First-principles data

[r2SCAN+rVV10] Zn2SnGeN4 in Pc, No. 7: ρ_calc = 6.37 g/cc, formation energy with respect to competing phases = 4 meV atom⁻¹, E_coh per atom = 4.01 eV/atom
[r2SCAN] Ni5SiB in P4/mmm, No. 123: bulk elastic modulus = 243 GPa
[DD-RSH-CAM with spin-orbit coupling] KYP2O7 in P21/m, No. 11: computed difference between the lowest direct and fundamental band gaps (E_dir − Eg) in DD-RSH-CAM = 0.00 eV
[HSE06] ThGeO4 in I41/a, No. 88: computed band gap = 6.13 eV
[r2SCAN+U] pyrochlore Lu2V2O7 in Fd-3m, No. 227: surface V_O formation energy = 2.52 eV
[r2SCAN] K4(CO3)2·3H2O in C2/c, No. 15, (1 3 0) slab: surface energy per unit area = 0.34 J/m²
[the study of a defect (r2SCAN+rVV10, against HSE06's band edges)] MgBeSn2As4 in I-4, interstitial H: E_form (mid-gap Fermi level, growth conditions favoring the defect) = 1.67 eV
[r2SCAN] perovskite KZnF3 in Pm-3m: shear modulus = 40 GPa, Young's modulus (Y) = 103 GPa [observed: shear modulus 39.2 GPa (cubic perovskite, 295 K, Hill average of measured single-crystal elastic constants, ultrasonic pulse)]